First-principles data

According to r²SCAN, Hg5Se4Te (R3m) (-1.5% biaxial strain in the (0001) plane) has a calculated VBM–CBM gap of 0.00 eV.
At the HSE level, the Y-Ni-Zn-Ga compound Y4Ni2ZnGa (R-3m, no. 166) shows a calculated VBM–CBM gap of 0.00 eV.
According to HSE, NbPdSi (Pnma) has a calculated VBM–CBM gap of 0.00 eV.
At the r²SCAN+rVV10 level, the cobalt selenide Co2Se (Cmcm, no. 63) (on the lattice of Co2Te) shows a calculated VBM–CBM gap of 0.00 eV.
At the WC level, Zn4HgS2Te3 (Cm, no. 8) shows a calculated VBM–CBM gap of 0.65 eV.
According to GGA-PBEsol, AgPbOBr (P4/nmm, no. 129) (at 4 GPa) has a calculated VBM–CBM gap of 0.41 eV.
According to evGW0@r²SCAN, Se2F (C2/m, no. 12) has a calculated VBM–CBM gap of 0.83 eV.
At the HSE level, Zr5WZn2 (I4/mmm) (-3% biaxial strain in the (110) plane) shows a calculated VBM–CBM gap of 0.00 eV.
According to M06-SX, SrAg4Ge3 (P4/mmm) has a calculated VBM–CBM gap of 0.00 eV.
At the HSE level, the hafnium vanadium oxide HfV3O6 (R-3, no. 148) (-2.4% biaxial strain in the (0001) plane, other dimensions held) shows a calculated VBM–CBM gap of 2.40 eV.
According to r²SCAN+rVV10, IBr3 (P-1, no. 2) (at 3 GPa) has a calculated VBM–CBM gap of 1.14 eV.
According to SOGGA11, Hf2Zr2C3O (R-3m, no. 166) (at 15 GPa) has a calculated VBM–CBM gap of 0.00 eV.